Calculated properties

crystal & case & theory & remark & result \\
\hline
baddeleyite-type HfO$_2$ & F interstitial defect paired with substitutional Nb on the Hf site, charge +1, spin 1/2, about C1 symmetry, nucleus: Hf with 7 O at 2.06 to 2.22 Å, 2.18 Å from the atom with the most spin & HSE06 & - & net spin on the atom (in its Voronoi cell) -0.015 electrons; net s spin on the atom (in its PAW sphere) -0.001 electrons; net p spin on the atom (in its PAW sphere) -0.001 electrons; net d spin on the atom (in its PAW sphere) -0.014 electrons \\
4H-SiC & Si vacancy paired with substitutional vanadium on the Si site, 4H polytype, charge -2, spin 1/2, on the hexagonal site of Si and the quasi-cubic site of Si, about C1 symmetry, nucleus: Si with 4 C at 1.83 to 1.91 Å, 1.83 Å from the atom with the most spin, the higher in isotropic coupling's size of 2 such & PBEsol on HSE06 geometries & the ground state is unsure & net spin on the atom (in its Voronoi cell) 0.013 electrons \\